Computed values

1. amorphous HfO2 surface bearing 6.7 OH groups per nm², reaction OH* + BuSH → SBu* + H2O (BuSH = butanethiol), lateral cell area 1.19 nm², under 10 Pa of gas: transition-state theory on ωB97M-V//r²SCAN+rVV10 (remark: r2SCAN+rVV10 missed its lab check on sticking probabilities; one patch of a glass that a learned potential made) log10 of the site-normalized net reaction rate in s⁻¹ at 150 °C, with competing channels neglected 3.0, log10 of the site-normalized net reaction rate in s⁻¹ at 250 °C, with competing channels neglected 2.5, log10 of the site-normalized net reaction rate in s⁻¹ at 350 °C, with competing channels neglected 2.0, log10 of the site-normalized net reaction rate in s⁻¹ at 450 °C, with competing channels neglected 1.6
2. Si(100)-(2×1) with one Si–NH2 and one Si–H per dimer and all Si–NH2 sites along the same edge of the row, reaction [C4H9S]* + HfCl4 → Cl* + [C4H9S]HfCl3 at a full inhibitor layer of butanethiol (bound by BuSH + NH2* → C4H9S* + NH3; 3.4 per nm²), less one molecule per cell,, lateral cell area 1.18 nm², under 10 Pa of gas: transition-state theory on rev-vdW-DF2//r²SCAN+rVV10 (remark: not checked against measurements; an unconfirmed saddle; the separated products may be too high; with estimated vibrations) log10 of the site-normalized net reaction rate in s⁻¹ at 150 °C, with competing channels neglected -2.6, log10 of the site-normalized net reaction rate in s⁻¹ at 250 °C, with competing channels neglected -1.3, log10 of the site-normalized net reaction rate in s⁻¹ at 350 °C, with competing channels neglected -1.2
3. α-cristobalite SiO2(101) slab terminated with NH2 at 4.9 groups/nm², reaction Mo(CO)6 → Mo(CO)5* + CO, lateral cell area 1.63 nm², under 10 Pa of gas: transition-state theory on HSE06-D3(BJ)//r²SCAN+rVV10 (remark: r2SCAN+rVV10 missed its lab check on sticking probabilities; the slab has a lower form; the surface is metastable, as it has a lower form) log10 of the site-normalized net reaction rate in s⁻¹ at 150 °C, with competing channels neglected -7.7, log10 of the site-normalized net reaction rate in s⁻¹ at 250 °C, with competing channels neglected -6.2, log10 of the site-normalized net reaction rate in s⁻¹ at 350 °C, with competing channels neglected -5.2, log10 of the site-normalized net reaction rate in s⁻¹ at 450 °C, with competing channels neglected -4.5
4. Ge(100)-(2×1), with one H on each dimer atom, reaction Ge-H* + MoO2Cl2 → Ge-MoO2Cl* + HCl, 1.28 nm² cell, gas at 10 Pa: transition-state theory on rev-vdW-DF2//r²SCAN+rVV10 (remark: this method missed its lab check on sticking probabilities; with estimated vibrations) log10 of the site-normalized net reaction rate in s⁻¹ at 150 °C, with competing channels neglected -8.0, log10 of the site-normalized net reaction rate in s⁻¹ at 250 °C, with competing channels neglected -6.5, log10 of the site-normalized net reaction rate in s⁻¹ at 350 °C, with competing channels neglected -5.4, log10 of the site-normalized net reaction rate in s⁻¹ at 450 °C, with competing channels neglected -4.5
5. adsorbate-free amorphous Al2O3, reaction Ru(tmm)(CO)3 → RuC7H6O3* (in which its C bonds to the surface's O; Ru(tmm)(CO)3 = tricarbonyl(trimethylenemethane)ruthenium), lateral cell area 1.11 nm², under 10 Pa of gas: transition-state theory on HSE06-D3(BJ)//r²SCAN+rVV10 (remark: r2SCAN+rVV10 missed its lab check on sticking probabilities; one patch of a glass that a learned potential made; the adsorbed molecule has a nearly broken bond; the product can fall back, so it assumes a further step that takes 1 s; with estimated vibrations) log10 of the site-normalized net reaction rate in s⁻¹ at 150 °C, with competing channels neglected -0.5, log10 of the site-normalized net reaction rate in s⁻¹ at 250 °C, with competing channels neglected -1.6, log10 of the site-normalized net reaction rate in s⁻¹ at 350 °C, with competing channels neglected -3.7, log10 of the site-normalized net reaction rate in s⁻¹ at 450 °C, with competing channels neglected -5.2
6. bare Ru(0001), reaction CoCp2 → C10H9Co* + H* (by C-H scission; CoCp2 = bis(cyclopentadienyl)cobalt) at a full inhibitor layer of butanethiol (bound by BuSH → C4H9S* + ½ H2; 5.7 per nm²), less one molecule per cell,, 1.57 nm² cell, gas at 10 Pa: transition-state theory on rev-vdW-DF2//r²SCAN+rVV10 (remark: not checked against measurements; assumes that the H is carried off; the inhibitors move aside, over an unknown barrier; with estimated vibrations) log10 of the site-normalized net reaction rate in s⁻¹ at 150 °C, with competing channels neglected -6.4, log10 of the site-normalized net reaction rate in s⁻¹ at 250 °C, with competing channels neglected -5.3, log10 of the site-normalized net reaction rate in s⁻¹ at 350 °C, with competing channels neglected -4.6
7. amorphous MoO3 with 4.1 OH per nm² (a model of molybdenum's native oxide), carrying the product of O-H* + MoO2(acac)2 → O-MoO2(acac)* + Hacac, reaction MoO2(acac)* + H2 → MoHO(OH)(acac)*, lateral cell area 1.46 nm², under 10 Pa of gas: transition-state theory on HSE06-D3(BJ)//r²SCAN+rVV10 (remark: not checked against measurements; a structure isn't fully relaxed; one patch of a glass that a learned potential made; the precursor's own reaction is doubtful; the product can fall back, so it assumes a further step that takes 1 s; with estimated vibrations) log10 of the site-normalized net reaction rate in s⁻¹ at 150 °C, with competing channels neglected -16.7, log10 of the site-normalized net reaction rate in s⁻¹ at 250 °C, with competing channels neglected -15.4, log10 of the site-normalized net reaction rate in s⁻¹ at 350 °C, with competing channels neglected -14.6, log10 of the site-normalized net reaction rate in s⁻¹ at 450 °C, with competing channels neglected -14.0
8. pristine TiN(100), reaction [CH3S]* + MoCl5 → Cl* + [CH3S]MoCl4 at a full inhibitor layer of methanethiol (bound by MeSH → CH3S* + ½ H2; 6.2 per nm²), lateral cell area 1.78 nm², under 10 Pa of gas: transition-state theory on optB88-vdW//r²SCAN+rVV10 (remark: not checked against measurements; from a constrained structure, not a true saddle; its electronic state is in doubt; other bonds change too; the adsorbed precursor is ionized, so this holds only at about one per cell; with estimated vibrations) log10 of the site-normalized net reaction rate in s⁻¹ at 250 °C, with competing channels neglected 0.5, log10 of the site-normalized net reaction rate in s⁻¹ at 400 °C, with competing channels neglected -0.1, log10 of the site-normalized net reaction rate in s⁻¹ at 550 °C, with competing channels neglected -0.5
9. a-Si3N4 surface bearing 4.3 NH2 groups and 4.3 NH groups per nm², reaction N-H* + Hf(NMe2)4 → N-Hf(NMe2)3* + HNMe2 (Hf(NMe2)4 = tetrakis(dimethylamido)hafnium) at a full inhibitor layer of octylphosphonic acid (bound by OctPO3H2 + NH2* → PC8H18O3* + NH3; 4.3 per nm²), lateral cell area 1.16 nm², under 10 Pa of gas: transition-state theory on HSE06-D3(BJ)//r²SCAN+rVV10 (remark: not checked against measurements; from a constrained structure, not a true saddle; its edge-sharing tetrahedra may be unusually reactive; one patch of a glass that a learned potential made; other bonds change too; the final products' energy is unknown; the slab has a lower form; with estimated vibrations) log10 of the site-normalized net reaction rate in s⁻¹ at 150 °C, with competing channels neglected -152.1, log10 of the site-normalized net reaction rate in s⁻¹ at 250 °C, with competing channels neglected -124.3, log10 of the site-normalized net reaction rate in s⁻¹ at 350 °C, with competing channels neglected -105.4
10. bare Cu(111), reaction [C8H17O3P]H* + Ru(EtCp)2 → [C8H17O3P]Ru(EtCp)* + EtCpH (Ru(EtCp)2 = bis(ethylcyclopentadienyl)ruthenium) at a full inhibitor layer of octylphosphonic acid (bound by OctPO3H2 → PC8H18O3* + ½ H2; 5.4 per nm²), less one molecule per cell,, 1.48 nm² cell, gas at 10 Pa: transition-state theory on rev-vdW-DF2//r²SCAN+rVV10 (remark: not checked against measurements; from a constrained structure, not a true saddle; the final products' energy is unknown; the reference layer relaxed to a lower form; with estimated vibrations) log10 of the site-normalized net reaction rate in s⁻¹ at 150 °C, with competing channels neglected -84.6, log10 of the site-normalized net reaction rate in s⁻¹ at 250 °C, with competing channels neglected -68.6, log10 of the site-normalized net reaction rate in s⁻¹ at 350 °C, with competing channels neglected -57.6
11. bare W(110), reaction HfCp2Cl2 → Hf(C5H5)2Cl* + Cl* (HfCp2Cl2 = dichlorobis(cyclopentadienyl)hafnium) at a full inhibitor layer of aniline (bound by aniline → C6H6N* + ½ H2; 2.7 per nm²), 1.48 nm² cell, gas at 10 Pa: transition-state theory on optB88-vdW//r²SCAN+rVV10 (remark: not checked against measurements; from a constrained structure, not a true saddle; the product can fall back, so it assumes a further step that takes 1 s; the top may be a constrained point on the way into the layer; with estimated vibrations) log10 of the site-normalized net reaction rate in s⁻¹ at 150 °C, with competing channels neglected -2.9, log10 of the site-normalized net reaction rate in s⁻¹ at 250 °C, with competing channels neglected -5.2, log10 of the site-normalized net reaction rate in s⁻¹ at 350 °C, with competing channels neglected -6.7
12. amorphous Ta2O5 with 4.7 OH per nm², reaction C2H5O* + H2 → EtOH + H* at a full inhibitor layer of ethanol (bound by EtOH + OH* → C2H5O* + H2O; 4.7 per nm²), 1.27 nm² cell, gas at 10 Pa: transition-state theory on HSE06-D3(BJ)//r²SCAN+rVV10 (remark: r2SCAN+rVV10 missed its lab check on layers' densities and losses; a higher saddle may lie on the way; an unconfirmed saddle; one patch of a glass that a learned potential made; the loss may only thin the layer; the slab has a lower form; with estimated vibrations) log10 of the site-normalized net reaction rate in s⁻¹ at 150 °C, with competing channels neglected -14.3, log10 of the site-normalized net reaction rate in s⁻¹ at 250 °C, with competing channels neglected -10.2, log10 of the site-normalized net reaction rate in s⁻¹ at 350 °C, with competing channels neglected -7.6, log10 of the site-normalized net reaction rate in s⁻¹ at 450 °C, with competing channels neglected -6.0
13. disordered RuO2/Ru(0001) with 3.8 OH nm⁻², a stand-in for ruthenium's native oxide, reaction O-H* + Ru(EtCp)2 → O-Ru(EtCp)* + EtCpH (Ru(EtCp)2 = bis(ethylcyclopentadienyl)ruthenium) at a full inhibitor layer of acetylacetone (enol) (bound by Hacac + OH* → C5H7O2* + H2O; 2.5 per nm²), lateral cell area 1.57 nm², under 10 Pa of gas: transition-state theory on rev-vdW-DF2//r²SCAN+rVV10 (remark: not checked against measurements; its electronic state is in doubt; one patch of a glass that a learned potential made; with estimated vibrations) log10 of the site-normalized net reaction rate in s⁻¹ at 150 °C, with competing channels neglected -30.9, log10 of the site-normalized net reaction rate in s⁻¹ at 250 °C, with competing channels neglected -25.3, log10 of the site-normalized net reaction rate in s⁻¹ at 350 °C, with competing channels neglected -21.5
14. Si0.5Ge0.5(100) with Si–Ge dimers each carrying OH on the Si and H on the Ge, the OH alternating sides along the row, reaction O-H* + MoOCl4 → O-MoOCl3* + HCl, lateral cell area 1.22 nm², under 10 Pa of gas: transition-state theory on optB88-vdW//r²SCAN+rVV10 (remark: r2SCAN+rVV10 missed its lab check on sticking probabilities; an electron probably moves on adsorption; one random arrangement of the alloy) log10 of the site-normalized net reaction rate in s⁻¹ at 150 °C, with competing channels neglected 3.1, log10 of the site-normalized net reaction rate in s⁻¹ at 250 °C, with competing channels neglected 4.1, log10 of the site-normalized net reaction rate in s⁻¹ at 350 °C, with competing channels neglected 4.1, log10 of the site-normalized net reaction rate in s⁻¹ at 450 °C, with competing channels neglected 4.1